Task: estimate the r2SCAN+rVV10//rev-vdW-DF2 result for SiFCH3 adsorbed on Mo/Si-terminated tetragonal MoSi2(110) (remark: the same calculation in rev-vdW-DF2 missed its lab check).
Answer: formation energy (against CH4(g), SiH4(g), HF(g) and H2(g)) -1.68 eV

Task: estimate the rev-vdW-DF2 result for the reaction C2H2* → 2 CH* on Si/Ti-terminated C54-TiSi2(131) (axes a < b < c) (remark: not checked against measurements).
Answer: reaction energy (each species adsorbed separately) -0.04 eV

Task: estimate the DFT (r2SCAN) result for an O atom (bonded to 1 In, 2 Ga and 1 Zn; 2.40 Å from the defect) at an O vacancy holding one H (charge -1; as H on metal; the missing O was bonded to 2 Ga and 1 Zn; nearest metals Ga at 1.4 Å, Zn at 1.9 Å, Ga at 2.3 Å, Ga at 3.0 Å and Zn at 3.4 Å) in amorphous form of InGaZnO4 (remark: not checked against measurements; a learned potential made the glass; it may ionize in a larger cell; metals trap two of the electrons, and in HSE06 such forms are almost never as stable as charge +1; without the cell's charged background, about 0.2 eV higher per unit of positive charge; with the core hole its sign may differ).
Answer: initial-state O 1s binding-energy shift (relative to its element's mean in the defect-free film) 0.11 eV and initial-state O 1s binding-energy shift (relative to the same atom without the defect) -0.22 eV

Q: What does hybrid DFT (HSE06) give for Mg on Hf's site next to Nb on Hf's site in monoclinic HfO2 in P21/c (in its lowest form at each charge) (remark: the pair may not be bound; not checked against measurements)?
A: The relaxation volume (charge -3, Fermi level at the valence band top) is 4.5 Å³ and the relaxation volume (charge -3, Fermi level at the conduction band bottom) is 4.3 Å³.

Q: What does DD-r2SCAN give for the zirconium–hydrogen complex (Zr_Si–H_i) in quartz (SiO2) in P3221 (net spin 0 μB at charge +1 and 1 μB at charge 0) (remark: one charge is never the lowest (negative U); such values missed their lab check)?
A: The vertical emission energy if radiative (electron capture at charge +1) is 1.87 eV, the vertical photoionization energy (electron release from charge 0) is 4.72 eV, the vertical emission energy if radiative (hole capture at charge 0) is 5.86 eV and the vertical photoionization energy (hole release from charge +1) is 8.71 eV.

Q: What does RPBE on r2SCAN+rVV10 geometries give for a shorted Hf0.5Zr0.5O2-based FeCAP (Pca21 phase, (111) orientation) with Pt(111) electrodes (6 cation planes thick, ordered alloy, fcc Pt strained to fit the film, abrupt single-domain model, polarization counted from cubic fluorite, with 1 O added for each outermost cation at its top interface, at the top electrode) (remark: the same calculation in r2SCAN+rVV10 missed its lab check; an electrode reconstructed; includes any change in the interface's bonding)?
A: The change in the electron barrier on polarization switching (pointing away from the electrode minus toward it) is -0.28 eV.

Q: What does DFT (r2SCAN) give for an O atom (bonded to 3 In and 1 Ga; to 2 In and 1 Ga without the defect; 3.45 Å from the defect) at interstitial H (charge -1; as a hydroxyl; nearest metals Zn at 2.2 Å, Zn at 2.4 Å, Zn at 2.5 Å, In at 3.0 Å and In at 3.1 Å) in amorphous In-Ga-Zn-O (In:Ga:Zn = 3:2:1) (remark: not checked against measurements; a learned potential made the glass; the structure isn't a minimum in HSE06; it may ionize in a larger cell; metals trap two of the electrons, and in HSE06 such forms are almost never as stable as charge +1; without the cell's charged background, about 0.2 eV higher per unit of positive charge; with the core hole its sign may differ)?
A: The initial-state O 1s binding-energy shift (relative to its element's mean in the defect-free film) is 0.03 eV and the initial-state O 1s binding-energy shift (relative to the same atom without the defect) is -0.07 eV.

Q: What does DFT (r2SCAN) give for Co on Ti's site in rutile TiO2 in P42/mnm (net spin 4 μB at charge -1 and 3 μB at charge -2) (remark: the spin is unsure; a lower electronic state was found; depends on the cell's size; such barriers missed their lab check, and real ones can be far lower)?
A: The classical capture barrier from the configuration-coordinate curves (electron capture at charge -1) is 0.28 eV and the Marcus capture barrier (electron capture at charge -1) is 0.24 eV.

Q: What does hybrid DFT (HSE06) give for a Ge dangling bond (backed by two Si and one Ge) near the interface of SiO2 on relaxed Si0.5Ge0.5(001) (0.5 Å into the Si0.5Ge0.5 from interface 2, total charge +1, reaction: Ge-H → bare Ge + H in a nearby bond) (remark: one path at one site in one model; this method missed its lab check)?
A: The energy of the transition state relative to the neutral passivated site alone and a hole at the valence edge of Si0.5Ge0.5 is 2.50 eV.

Q: What does PBEsol (partly with r2SCAN force constants) + T-matrix give for a silicon-on-zirconium substitution in monoclinic ZrO2 in P21/c (neutral, Si relaxed off the site) (remark: not checked against measurements; the host's anharmonic force constants fit less well than usual)?
A: The lowest resonant phonon-scattering frequency (sharp or broad, from the scattering phase shifts) is 3.2 THz.

Q: What does r2SCAN+rVV10 give for the ligand transfer F* + SiFCl3 → Cl* + SiF2Cl2, which hands Cl to a top Li atom (originally bonded to 5 F) on LiF(100) slab (1.18 nm² cell)?
A: The length of the new Cl-Li bond in the product is 2.37 Å.

Q: What does DFT (r2SCAN) give for a Zn atom (with a share of the trapped electrons; neighbours O at 1.94, 1.96 and 2.06 Å; nearest metal In at 2.65 Å; 4.12 Å from the defect) at interstitial H (charge -1; as a hydroxyl; nearest metals In at 2.5 Å, In at 2.6 Å, In at 2.6 Å, In at 2.8 Å and In at 2.9 Å) in amorphous In-Zn-O with In:Zn = 5:1 (remark: not checked against measurements; a learned potential made the glass; it may ionize in a larger cell; metals trap two of the electrons, and in HSE06 such forms are almost never as stable as charge +1; without the cell's charged background, about 0.2 eV higher per unit of positive charge; with the core hole its sign may differ)?
A: The initial-state Zn 1s binding-energy shift (relative to its element's mean in the defect-free film) is 0.53 eV and the initial-state Zn 1s binding-energy shift (relative to the same atom without the defect) is 0.33 eV.

Task: estimate the RPBE//r2SCAN+rVV10 result for the reaction CBr4(g) → CBr3* + Br* (dissociative adsorption; CBr3 goes to the P atom and Br to the Ga atom) at the two atoms of one dimer (bare Ga and bare P) on clean mixed-dimer GaP(001)-(2×4) surface (2.36 nm² cell) (remark: not checked against measurements).
Answer: adsorption energy before reaction (negative if bound) -0.02 eV and reaction energy (from the separated reactants to the product) -1.57 eV

Task: estimate the hybrid DFT (HSE06) result for the carbon–lithium complex (C_O–Li_Ga) in beta-Ga2O3 (charge +1, spin 1/2, on the Ga site with 6 O at a mean 2.00 Å and the O site with 4 Ga at a mean 2.01 Å, about Cs symmetry, nucleus: O with 4 Ga at 1.85 to 2.09 Å, 3.87 Å from the atom with the most spin, mean of 2 alike) (remark: this charge is never the stable one).
Answer: principal ¹⁷O hyperfine value (smallest in size) -3.33 MHz, principal ¹⁷O hyperfine value (middle in size) -3.49 MHz, principal ¹⁷O hyperfine value (largest in size) -6.34 MHz and core-polarization part of the isotropic ¹⁷O hyperfine coupling 0.65 MHz

Q: What does RPBE give for a single Na adatom on Ru(0001), with a full layer of H in fcc hollows (remark: the same calculation in r2SCAN+rVV10 missed its lab check on metal adatoms)?
A: The adsorption energy from the free atom (negative if bound) is -1.747 eV.

Task: estimate the RPBE//rev-vdW-DF2 result for the surface reaction CH3OH(ads) → CH3O(ads) + H(ads) on Ir(211) precovered with 1.6 ethylcyclopentadienyl groups per nm² (1.82 nm² cell).
Answer: activation barrier from the adsorbed reactant 0.44 eV and reverse activation barrier from the separately adsorbed products 1.16 eV

Task: estimate the DFT-LDA result for rock-salt CaO with 2 Sr for Ca in 16 formula units (one quasi-random cell, stress-free, space group Fmmm, pseudocubic axes a ≤ b ≤ c) (remark: the same calculation in PBEsol on the r2SCAN+rVV10 structure missed its lab check).
Answer: optical permittivity along a 3.89, optical permittivity along b 3.89 and optical permittivity along c 3.89

Task: estimate the CCSD(T) with measured sublimation enthalpies result for the reaction Ni(tmeda)Cl2(g) + BH3(g) → Ni(s) + BHCl2(g) + 2 C2H2(g) + 2 HCN(g) + 6 H2(g) (tmeda: tetramethylethylenediamine).
Answer: reaction enthalpy at 298 K 7.49 eV

Task: estimate the r2SCAN on HSE06 geometries result for the carbon–vacancy complex (C_B–Va_B) in hexagonal BN (at the measured lattice, charge -1, spin 1/2, about Cs symmetry, nucleus: C with 3 N at 1.27 to 1.42 Å, part of the defect, 3.0 Å from the atom with the most spin) (remark: in a test radical the isotropic part was over 25% off the all-electron value).
Answer: isotropic ¹³C hyperfine coupling a -1.01 MHz and axial ¹³C hyperfine coupling b (A∥ = a + 2b) 0.55 MHz

Q: What does DFT (r2SCAN) give for the Ni-B pair (Ni on Cu's site and interstitial B) in Cu in Fm-3m (108-site supercell) (remark: not checked against measurements; the lone B has another site of nearly the same energy; only an order of magnitude, with no vibrational entropy)?
A: The log10 of the equilibrium pairing constant (the pairs' concentration over the product of the lone atoms', all per host atom, in dilute solution at 100 °C) is 7.1 and the log10 of the equilibrium pairing constant (the pairs' concentration over the product of the lone atoms', all per host atom, in dilute solution at 400 °C) is 4.3.

Q: What does harmonic transition-state theory on rev-vdW-DF2 give for the reaction SiH2I2* → SiH2I* + I* on Si-terminated CoSi2(111) precovered with 3.4 acac per nm² (1.49 nm² cell, acac: acetylacetonate) (remark: this method missed its lab check on clean surfaces' barriers; the surface itself rearranges; the layer rearranges into a lower form than its reference; the layer has a lower arrangement that the search missed; counts from the reactant's rearranged layer; the top may be too high, as its layer is in a higher form than the reactant's; the barrier may be too low, as DFT didn't follow the whole path; a lower path may have been missed)?
A: The log10 of the forward rate constant in s⁻¹ (200 °C) is 3.8, the log10 of the forward rate constant in s⁻¹ (300 °C) is 5.2 and the log10 of the forward rate constant in s⁻¹ (400 °C) is 6.2.

Q: What does DFT (PBEsol) give for Ta/N co-doped BaTiO3 perovskite (1 Ta replacing Ti and 1 N replacing O per 8 f.u.) (lowest arrangement found, stress-free, space group Cm, pseudocubic axes a ≤ b ≤ c) (remark: the same calculation in r2SCAN+rVV10 missed its lab check; the cell is polar, so this may be a frozen ferroelectric's response)?
A: The soft-mode frequency along a is 158 cm-1, the soft-mode frequency along b is 158 cm-1, the soft-mode frequency along c is 160 cm-1, the soft-mode share of the ionic permittivity along a is 0.18, the soft-mode share of the ionic permittivity along b is 0.18 and the soft-mode share of the ionic permittivity along c is 0.19.

Task: estimate the LAK on r2SCAN geometries result for molybdenum-doped In2O3 (Ia-3) containing 4.8×10²⁰ cm⁻³ of substitutional Mo_In (1.56% of that sublattice) (periodic array of neutral dopants, site beside 6 O, at the undoped r2SCAN lattice, site symmetry -3, no spin-orbit coupling) (remark: not checked against measurements; another form is close in energy, and other methods may prefer it; dopant states pin the Fermi level, so the carrier count is an estimate).
Answer: shift of the valence band edge on doping (aligned at the host's cores) -0.014 eV, spectral weight kept by the valence band edge 96 %, share of the valence band edge on Mo 0.1 %, spin splitting of the valence band edge (minority minus majority) 0.007 eV, shift of the conduction band edge on doping (aligned at the host's cores) 0.027 eV and spectral weight kept by the conduction band edge 89 %

Task: estimate the DFT (r2SCAN) result for an O atom (bonded to 2 Ga and 1 Zn; 2.89 Å from the defect) at an O vacancy (charge 0; the missing O was bonded to 2 Ga and 1 Zn; nearest metals Ga at 1.6 Å, Ga at 1.7 Å, Zn at 2.7 Å, Ga at 3.4 Å and Zn at 3.5 Å) in amorphous In-Ga-Zn-O (In:Ga:Zn = 2:3:1) (remark: not checked against measurements; a learned potential made the glass; with the core hole its sign may differ).
Answer: initial-state O 1s binding-energy shift (relative to its element's mean in the defect-free film) 0.49 eV and initial-state O 1s binding-energy shift (relative to the same atom without the defect) -0.10 eV

Q: What does DD-RSH-CAM give for a carbon-on-tantalum substitution in Aurivillius-phase Ta2Bi2SrO9 in Cmc21 (remark: this method missed its lab check)?
A: The highest stable charge is 3 e and the lowest stable charge is -1 e.

Task: estimate the hybrid DFT (HSE06) result for interstitial H near the monoclinic ZrO2(001)/amorphous SiO2 interface (0.1 Å into the amorphous SiO2 from interface 1, bonded to 1 O at charge +1, bonded to 1 Si + 1 Zr at charge -1) (remark: one site in one model; this method missed its lab check).
Answer: transition level above valence band of monoclinic ZrO2 (+1/-1) 4.47 eV, transition level below conduction band of monoclinic ZrO2 (+1/-1) 0.74 eV, transition level above valence band of amorphous SiO2 (+1/-1) 5.00 eV and transition level below conduction band of amorphous SiO2 (+1/-1) 2.47 eV

Task: estimate the transition-state theory on rev-vdW-DF2//r2SCAN+rVV10 result for the reaction H(g) + CH3* → CH2* + H2(g) (abstraction by a radical) at a surface Si atom on otherwise H-covered 3C-SiC(001)-2×1 (a neighbouring Si bears H, 1.52 nm² cell) (remark: r2SCAN+rVV10 missed its lab check on barriers; a lower path may exist; the surface has already gained unpaired spins).
Answer: log10 of the rate constant of crossing the barrier in s⁻¹ (from the adsorbed state, 1100 °C) 11.9, log10 of the rate constant of crossing the barrier in s⁻¹ (from the adsorbed state, 1350 °C) 12.3 and log10 of the rate constant of crossing the barrier in s⁻¹ (from the adsorbed state, 1600 °C) 12.6

Task: estimate the hybrid DFT (HSE06) result for a W-site Fe next to a Se-site O in an unsupported 2H-WSe2 monolayer (remark: a charge is only barely stable; such values missed their lab check).
Answer: transition level above valence band (+1/0) 0.02 eV, transition level below conduction band (+1/0) 2.06 eV and transition level relative to the vacuum level (+1/0) -5.46 eV

Task: estimate the hybrid DFT (HSE06) result for the magnesium–strontium complex (Mg_Hf–Sr_Hf) in ZrHfO4 in Pc (polar orthorhombic phase, Hf and Zr in alternate (001) planes, charge -1, spin 1/2, about C1 symmetry, nucleus: Zr with 7 O at 2.04 to 2.50 Å, 3.46 Å from the atom with the most spin) (remark: this charge is never the stable one; the isotropic part is numerically unsure by about 3 MHz; the isotropic part lacks core polarization).
Answer: isotropic ⁹¹Zr hyperfine coupling a 4.95 MHz

Q: What does ωB97M-V/C-PCM//B3LYP-D4 give for the hydrolysis of the Si–O bond of Si(CH3)(OH)2-OSiH3 (a low-k organosilicate cluster model) in aqueous solution (no further explicit waters, etchant at 1 mol/L, associative path) (remark: this method missed its lab check; the change with temperature is unreliable)?
A: The log10 of the Eyring rate per bond in s⁻¹ (80 °C, in pure water) is -10.5 and the log10 of the Eyring rate per bond in s⁻¹ (160 °C, in pure water) is -7.1.

Q: What does DFT (r2SCAN) give for N trapped at a vacancy of Ti in TiB2 in P6/mmm (N next to 2 B) (remark: rough, from a coarse k-mesh)?
A: The relaxation volume is 2.2 Å³.

Task: estimate the hybrid DFT (HSE06) result for the sulfur–vacancy complex (S_N–Va_Al) in wurtzite AlN in P63mc (charge +1, spin 3/2, about Cs symmetry, nucleus: Al with 4 N at 1.87 to 1.88 Å, 1.88 Å from the atom with the most spin, mean of 2 alike) (remark: the ground state is unsure; the isotropic part lacks core polarization).
Answer: principal ²⁷Al hyperfine value (smallest in size) -8.19 MHz, principal ²⁷Al hyperfine value (middle in size) -9.49 MHz and principal ²⁷Al hyperfine value (largest in size) -9.59 MHz